| formula | case | functional | remark | pressure coefficient of the transition level's height above the valence band (-1/-2) [meV/GPa] | pressure coefficient of the transition level's depth below the conduction band (-1/-2) [meV/GPa] |
|---|---|---|---|---|---|
| rhombohedral lanthanum aluminum oxide | La vacancy adjacent to a Hf-for-Al substitution (V_La–Hf_Al), in its lowest form at each charge | DFT-HSE06 | rough, as the host's stress is far from linear; not checked against measurements | -2 | -7 |